Computed values

formula  space group  method  remark  excess enthalpy over a mechanical mixture of I4/mmm NbRh2Zn and I4/mmm NbRh2Hg [meV atom⁻¹]
Nb2Rh4ZnHg  Cmmm  DFT-LDA  doubtful: it includes the strain energy of another functional's geometry  13.95